Compound, System, Functional, Remark, Magnitude of the difference between its faces' vacuum levels [eV], "Change in ionisation energy from the bare film (from the bulk band edge, mean of both faces) [eV]"
unsupported (100) nanosheet comprising 6 cationic layers of m-ZrO2 (P21/c), with 1 adsorbed HCl per face in a 28 Å² surface unit cell, r2SCAN+rVV10, not checked against measurements; sensitive to the arrangement of H, 0.00, 0.91
unsupported (-111) nanosheet comprising 5 cationic layers of m-HfO2 (P21/c), "NH substituted for O on both faces, 2 per face per 44 Å² cell", r2SCAN+rVV10, not checked against measurements; sensitive to the arrangement of H, 0.00, -1.19